DFT results

According to r²SCAN, monoclinic La4Ge5Si2 (P2/m) has an incompressibility of 73 GPa. According to r²SCAN+rVV10, rhombohedral CuGePSe (R3m) has an incompressibility of 81 GPa.